{"formula": "a 6-layer stack of WS2 in AbA CaC BcB CaC AbA BcB stacking", "case": "sites lettered from the bottom, anions in capitals", "xc": "rev-vdW-DF2", "remark": "not checked against measurements", "spacing between the facing atomic planes of layers 1 and 2 (from the bottom) [Å]": 3.051, "spacing between the facing atomic planes of layers 2 and 3 (from the bottom) [Å]": 3.051, "spacing between the facing atomic planes of layers 3 and 4 (from the bottom) [Å]": 3.051, "spacing between the facing atomic planes of layers 4 and 5 (from the bottom) [Å]": 3.051, "spacing between the facing atomic planes of layers 5 and 6 (from the bottom) [Å]": 3.051}
{"formula": "vitreous Y2Si2O7", "case": "reaction Y-O + NH3 → Y-NH2 + H-O of one molecule with one Y-O bond, for one 2.37 Å bond chosen as representative, with 7 O around the Y under attack and 1 Si plus 2 Y around the leaving O, at 87° and 129° to the bond", "xc": "rev-vdW-DF2 on r²SCAN+rVV10 geometries", "remark": "not checked against measurements; a learned potential made the glass; other bonds change too; the search is unsure in glasses with a metal", "energy of the molecule beside the bond before it reacts (relative to the free gas and the empty glass) [eV]": 1.87}
{"formula": "amorphous ternary oxide containing indium and gallium in a mole ratio of 1 to 2", "case": "In atom (with a share of the trapped electrons; neighbours O at 2.11, 2.22, 2.31 and 2.45 Å; nearest metal Ga at 2.69 Å; 3.39 Å from the defect) at interstitial H (charge -1; as a hydroxyl; nearest metals Ga at 2.4 Å, Ga at 2.5 Å, Ga at 2.7 Å, Ga at 2.8 Å and In at 3.2 Å)", "xc": "LAK ΔSCF on r²SCAN geometries", "remark": "not checked against measurements; a learned potential made the glass; it may ionize in a larger cell; metals trap two of the electrons, and in HSE06 such forms are almost never as stable as charge +1; without the cell's charged background, about 0.2 eV higher per unit of positive charge", "core-level In 3d binding-energy shift (relative to its element's mean in the defect-free film) [eV]": -0.82}
{"formula": "amorphous ternary oxide containing gallium and zinc in a mole ratio of 5 to 1", "case": "O atom (bonded to 3 Ga; 3.31 Å from the defect) at an O vacancy (charge 0; the missing O was bonded to 3 Ga and 1 Zn; nearest metals Ga at 1.4 Å, Ga at 1.8 Å, Zn at 2.6 Å, Ga at 2.8 Å and Ga at 3.5 Å)", "xc": "HSE06 on r²SCAN geometries", "remark": "such values missed their lab check; a learned potential made the glass; includes a lasting rearrangement of the glass", "quadrupole coupling C_Q of ¹⁷O [MHz]": 5.07}
{"formula": "single Cl adatom on the Pt(100) surface", "xc": "r²SCAN+rVV10", "remark": "not checked against measurements", "adsorption energy from the free atom (negative if bound) [eV]": -3.478}
{"formula": "the aqueous cleavage of the Si-Si bond of SiH3-SiH3 (a cluster model of silicon) by water", "case": "4 further explicit waters, in pure water, an alternative to the lowest path found, direct path with no adduct", "xc": "ωB97M-V/SMD//B3LYP-D4", "remark": "this method missed its lab check", "Gibbs energy barrier at 25 °C (largest rise from the reactants or any minimum reached first) [kJ/mol]": 131.6}
{"formula": "hexagonal GeO2", "case": "interstitial Br diffusion, path: the lowest for long-range travel along one line, charge +1", "xc": "HSE06", "remark": "not checked against measurements", "migration barrier [eV]": 0.91, "migration volume (positive if pressure raises the barrier) [Å³]": 8.7, "slope of the migration barrier with tensile biaxial strain in the (001) plane [meV/%]": -37, "slope of the migration barrier with tensile strain under uniaxial stress along [100] (minimum over orientations) [meV/%]": -55, "slope of the migration barrier with tensile strain under uniaxial stress along [100] (maximum over orientations) [meV/%]": 14}
{"formula": "bixbyite In2O3", "case": "substitutional Ag impurity at the In site, indium site having 6 oxygen neighbours, mean distance 2.19 Å, excess of spin-up over spin-down worth 1 μB at charge +1 and 0 μB at charge 0, charge +1 relaxed to a metastable form", "xc": "HISS + one-dimensional multiphonon theory with HSE06 coupling", "remark": "the host also self-traps holes; from an extrapolated curve; such values missed their lab check badly, and real capture can be far faster", "direct multiphonon capture cross-section at 300 K (hole capture at charge 0) [cm²]": 2.1e-15}